## In2S3 (space group C2/m)
r²SCAN50 results
calculated E_g (direct): 4.353 eV
experimental value: In2S3 (β, I41/amd): smallest direct gap = 2.03 eV (300 K, optical)

## ordered LiIn0.5Ga0.5Se0.5Te1.5 (space group P1), under an applied pressure of 6 GPa
DFT-HSE06 results
calculated E_g (direct): 1.344 eV

## CdSnSiO5 (space group C2/c), at 16 GPa
DFT-HSE06 results
calculated E_g (direct): 4.856 eV

## InGa2BP4 (space group Pm), on the lattice of InGa2BAs4
DFT-HSE06 results
calculated E_g (direct): 0.913 eV